Within PBE, a 2D form of MoTe2 (remark: without LO-TO splitting) is found to have a highest optical phonon frequency at Γ of 286 cm⁻¹.

B2Co2La (I4/mmm) was studied in LDA, where its D(E) averaged from about 0.2 eV below to about 0.2 eV above E_F equals 0.452 states/eV per atom.

Al3B5N8 (Amm2) was studied in r2SCAN+D3(BJ) (remark: doubtful), where its hole conductivity effective mass (directional harmonic mean) equals 1.103 m₀.

CoMnNi6 (P4/mmm) (uniaxial strain ε = -1% along [110]) was studied in PBEsol, where its volume equals 10.6 Å³ per atom.

Within PBE, Ge3Ru4Si (R3) (remark: without LO-TO splitting) is found to have a highest optical phonon frequency at Γ of 400 cm⁻¹.

CdHgS2 (P3m1) was studied in PBEsol, where its compression modulus equals 61 GPa.

CoGePt3Si3 (Pm) was studied in r2SCAN (remark: doubtful: it includes the strain energy of another functional's geometry), where its enthalpy of formation equals -0.58 eV/atom.

Within r2SCAN+rVV10, AlNbO4 (P-4m2) is found to have a calculated minimum direct energy gap of 2.488 eV.